Simulation summary

formula	case	functional	CQ(¹¹B) [MHz]	net unpaired spin inside the atomic Voronoi polyhedron [electrons]
wurtzite aluminum nitride	B_Al-Ca_Al, charge +1, spin 1, about C1 symmetry, nucleus: B with 3 N at 1.45 to 1.54 Å, part of the defect, 2.82 Å from the atom with the most spin	r²SCAN on HSE06 geometries	3.45	-0.003